DFT results

Task: estimate the PBEsol, Reuss's bound at 300 K result for the Tm-Cd-Zn compound Tm2Cd4Zn3 [C2/m, monoclinic].
Answer: PBEsol-calculated K_Reuss at 300 K 68.8 GPa

Q: What does GGA-PBEsol give for Li4Zn5Si3 [P-6m2]?
A: The V/N is 14.5 A^3/atom.

Task: estimate the r2SCAN+rVV10 result for Al2TeSe4 [I4/m].
Answer: static εr 16.4

Q: What does r2SCAN+rVV10 give for cubic BiNa3?
A: The magnetic moment is 0.00 μ_B/atom.